Pr2NiTiO6 (space group Fm-3m) by PBEsol (remark: doubtful) => spin polarization near the Fermi level 82.61 %
tetragonal Zr2Nb3N5 (space group I4/mmm, tetragonal) by AM05 (remark: doubtful: it includes the strain energy of another functional's geometry) => formation enthalpy -1.61 eV/atom